W(110) (clean surface), surface W atom (bonded to 10 W, and to S of the adsorbate; 0.1 Å above the adsorbate-free surface's top heavy atom; one of 2 alike) beside intact adsorbed H2S, surface concentration Γ = 0.88 nm⁻²; r²SCAN ΔSCF on r²SCAN+rVV10 geometries (remark: its lab check passed, but had no case like this; at best metastable, as a reacted form is lower); W 4f7/2 binding energy (referenced to the Fermi level, calibrated to one measured line): 31.20 eV; W 4f7/2 binding energy shift relative to the substrate peak: -0.19 eV; initial-state contribution to the substrate-referenced tungsten 4f7/2 binding-energy shift: -0.07 eV; final-state (screening) contribution to the W 4f7/2 binding energy shift from the substrate line: -0.12 eV